Simulation summary

We ran PBEsol+D3(BJ) on a (11-20)-oriented Al2PAs surface (P-6m2) (7.3 Å film) and found that its DOS near E_F (about ±0.2 eV) is 0.246 states/eV per atom.